Computed values

crystal; space group; case; theory; result
Au2CoIn; P3m1; -; DFT (PBE); "D(E) averaged from about 0.2 eV below to about 0.2 eV above EF 0.865 states/eV per atom; avg. Fermi velocity vF 2.848 10⁵ m/s; spin polarization around the Fermi energy -65.73 %; max. atomic spin moment ms 1.595 μB"
LiMg2Pt; Fm-3m; +1% biaxial strain in the (001) plane, other dimensions held; DFT (PBE); "D(E) averaged from about 0.2 eV below to about 0.2 eV above EF 0.378 states/eV per atom; avg. Fermi velocity vF 8.052 10⁵ m/s; strain-induced change in total energy 1.575 meV per atom; avg. in-plane stress (+ = tension) 1.505 GPa"
FeCo₂NiB₄; Pm; -; DFT-LDA; "D(E) averaged from about 0.2 eV below to about 0.2 eV above EF 0.336 states/eV per atom; max. atomic spin moment ms 0.021 μB; spin polarization around the Fermi energy -14.41 %"
α-MoB2; P6/mmm; -; DFT (r2SCAN); "D(E) averaged from about 0.2 eV below to about 0.2 eV above EF 0.473 states/eV per atom; avg. Fermi velocity vF 6.728 10⁵ m/s"
A-type Eu₂O₃; P3̄m1; -; DFT-LDA; "D(E) averaged from about 0.2 eV below to about 0.2 eV above EF 1.889 states/eV per atom; spin polarization around the Fermi energy 100 %; max. atomic spin moment ms 6.089 μB"
ThAu; Cmcm; +1% equibiaxial strain in (001); r2SCAN+SOC; "D(E) averaged from about 0.2 eV below to about 0.2 eV above EF 1.020 states/eV per atom; avg. Fermi velocity vF 3.220 10⁵ m/s"
Ga3NAs2; P3m1; -; r2SCAN+D3(BJ); D(E) averaged from about 0.2 eV below to about 0.2 eV above EF 0.092 states/eV per atom
Ru₃Ag; Immm; -; DFT (PBE); "D(E) averaged from about 0.2 eV below to about 0.2 eV above EF 1.261 states/eV per atom; avg. Fermi velocity vF 2.739 10⁵ m/s; directionally averaged bare plasma frequency 4.809 eV; ⟨ρλ⟩ (orientational average) 8.040 10⁻¹⁶ Ω m²"